Calculated properties

crystal & space group & case & functional & result & expt. \\
\hline
ScCuP2Se6 & P-31c & - & r2SCAN+D3(BJ) & crystal density 4.644 g/cc; average nearest-neighbour interatomic distance 2.292 angstrom; unit-cell parameter a 6.334 angstrom; unit-cell parameter c 13.26 angstrom; mean Cu-site bond distance (CN = 6) 2.695 angstrom & - \\
MnFePtNi5 & Amm2 & - & r²SCAN & crystal density 10.59 g/cc; average nearest-neighbour interatomic distance 2.489 angstrom; unit-cell parameter a 3.590 angstrom; b-axis lattice constant 7.227 angstrom; unit-cell parameter c 7.240 angstrom; mean Pt-site bond distance (CN = 12) 2.581 angstrom & - \\
Rb2K2Zn2SiGe & Cm & ordering with Cm symmetry, 67% of pairs unlike & r²SCAN & crystal density 3.060 g/cc; average nearest-neighbour interatomic distance 2.972 angstrom; unit-cell parameter a 14.70 angstrom; b-axis lattice constant 10.69 angstrom; unit-cell parameter c 10.02 angstrom; ∠(a, c) of the conventional cell 96.17 deg & - \\
Zn3HgSe4 & Pmm2 & - & GGA-PBEsol & crystal density 6.194 g/cc; average nearest-neighbour interatomic distance 2.467 angstrom; unit-cell parameter a 4.060 angstrom; b-axis lattice constant 8.153 angstrom; unit-cell parameter c 5.770 angstrom; mean Zn-site bond distance (CN = 4) 2.451 angstrom & - \\
IrCu3Al4 & P4/mmm & - & r²SCAN & crystal density 7.812 g/cc; average nearest-neighbour interatomic distance 2.560 angstrom; unit-cell parameter a 2.992 angstrom; unit-cell parameter c 11.65 angstrom; mean Ir-site bond distance (CN = 8) 2.589 angstrom & - \\
Ta5Ag & C2/m & - & r²SCAN & crystal density 15.64 g/cc; average nearest-neighbour interatomic distance 2.827 angstrom; unit-cell parameter a 10.40 angstrom; b-axis lattice constant 3.428 angstrom; unit-cell parameter c 6.361 angstrom; ∠(a, c) of the conventional cell 108.5 deg & - \\
ScInS2 & P-3m1 & - & r²SCAN & crystal density 4.027 g/cc; average nearest-neighbour interatomic distance 2.749 angstrom; unit-cell parameter a 3.743 angstrom; unit-cell parameter c 7.610 angstrom; mean S-site bond distance (CN = 3) 2.598 angstrom & - \\
Hf3TiSe8 & R-3m & - & r2SCAN+D3(BJ) & crystal density 6.742 g/cc; average nearest-neighbour interatomic distance 2.613 angstrom; unit-cell parameter a 7.402 angstrom; unit-cell parameter c 18.92 angstrom; mean Ti-site bond distance (CN = 6) 2.585 angstrom & - \\
β-W-type Nb3In & - & +1.5% axial strain in the [110] direction & r²SCAN & crystal density 8.753 g/cc; average nearest-neighbour interatomic distance 2.728 angstrom; shortest In–neighbor distance in the first coordination shell 2.950 angstrom; longest In–neighbour distance in the first coordination sphere 2.982 angstrom; mean transverse strain ε_trans -0.796 % & - \\
CsNa2Bi & Pmmn & - & GGA-PBEsol & crystal density 4.050 g/cc; average nearest-neighbour interatomic distance 3.420 angstrom; unit-cell parameter a 5.475 angstrom; b-axis lattice constant 7.539 angstrom; unit-cell parameter c 7.706 angstrom; mean Cs-site bond distance (CN = 16) 4.321 angstrom & - \\
CsTl2NbSe4 & I-42m & - & HSE & crystal density 5.578 g/cc; average nearest-neighbour interatomic distance 2.766 angstrom; unit-cell parameter a 8.003 angstrom; unit-cell parameter c 8.836 angstrom; average first-shell bond length around the Se site 2.397 angstrom & - \\
Cd3ZnS3Te & Amm2 & - & r²SCAN & crystal density 6.029 g/cc; average nearest-neighbour interatomic distance 2.634 angstrom; unit-cell parameter a 3.857 angstrom; b-axis lattice constant 11.33 angstrom; unit-cell parameter c 7.900 angstrom; mean Zn-site bond distance (CN = 6) 2.756 angstrom & - \\
TiRu4Al3 & P4/mmm & - & r²SCAN & crystal density 8.159 g/cc; average nearest-neighbour interatomic distance 2.594 angstrom & - \\
ZrTiN2 & C2/m & - & r²SCAN & crystal density 6.431 g/cc; average nearest-neighbour interatomic distance 2.185 angstrom & - \\
TiRe3S4Se4 & P3m1 & - & r2SCAN+D3(BJ) & crystal density 7.464 g/cc; average nearest-neighbour interatomic distance 2.433 angstrom; unit-cell parameter a 3.325 angstrom; unit-cell parameter c 24.42 angstrom; mean Re-site bond distance (CN = 6) 2.450 angstrom & - \\
Cd2GeO4 & I-42d & - & GGA-PBEsol & crystal density 5.972 g/cc; average nearest-neighbour interatomic distance 1.897 angstrom; unit-cell parameter a 7.646 angstrom; unit-cell parameter c 6.875 angstrom; mean Cd-site bond distance (CN = 4) 2.207 angstrom & Cd2GeO4 (olivine, Pnma): density 6.4 g/cm³ (direct density measurement) \\
AuIn3P2Te2 & P-4m2 & - & GGA-PBEsol & crystal density 6.198 g/cc; average nearest-neighbour interatomic distance 2.615 angstrom; unit-cell parameter a 4.309 angstrom; unit-cell parameter c 12.38 angstrom; mean Au-site bond distance (CN = 4) 2.686 angstrom & - \\
ZrNi6Zn & P-6m2 & - & GGA-PBEsol & crystal density 8.927 g/cc; average nearest-neighbour interatomic distance 2.488 angstrom; unit-cell parameter a 5.158 angstrom; unit-cell parameter c 4.107 angstrom; mean Zr-site bond distance (CN = 12) 2.585 angstrom & - \\
NdNi4Cu & Cmmm & - & GGA-PBEsol & crystal density 9.089 g/cc; average nearest-neighbour interatomic distance 2.469 angstrom; unit-cell parameter a 4.822 angstrom; b-axis lattice constant 8.486 angstrom; unit-cell parameter c 3.952 angstrom; mean Cu-site bond distance (CN = 8) 2.454 angstrom & - \\
yttrium fluoroselenide & C2/m & - & r2SCAN+D3(BJ) & crystal density 4.936 g/cc; average nearest-neighbour interatomic distance 2.483 angstrom; unit-cell parameter a 9.752 angstrom; b-axis lattice constant 3.985 angstrom; unit-cell parameter c 6.772 angstrom; ∠(a, c) of the conventional cell 107.2 deg & - \\
In3Ga5N7Sb & Pm & - & r²SCAN & crystal density 6.068 g/cc; average nearest-neighbour interatomic distance 2.040 angstrom; unit-cell parameter a 5.504 angstrom; b-axis lattice constant 3.253 angstrom; unit-cell parameter c 13.95 angstrom; ∠(a, c) of the conventional cell 90.90 deg & - \\
Pb4Ge3Sn & Cmm2 & - & r²SCAN & crystal density 7.228 g/cc; average nearest-neighbour interatomic distance 2.673 angstrom; unit-cell parameter a 8.716 angstrom; b-axis lattice constant 9.175 angstrom; unit-cell parameter c 6.696 angstrom; mean Pb-site bond distance (CN = 4) 2.893 angstrom & - \\
NbMo2Mn6Si3 & C2/m & - & r²SCAN & crystal density 8.030 g/cc; average nearest-neighbour interatomic distance 2.486 angstrom; unit-cell parameter a 8.232 angstrom; b-axis lattice constant 5.691 angstrom; unit-cell parameter c 6.421 angstrom; ∠(a, c) of the conventional cell 106.1 deg & - \\
MgCd3O4 & Cmmm & ordered Immm structure & HSE & crystal density 7.251 g/cc; average nearest-neighbour interatomic distance 2.248 angstrom; unit-cell parameter a 6.517 angstrom; b-axis lattice constant 9.215 angstrom; unit-cell parameter c 3.246 angstrom & - \\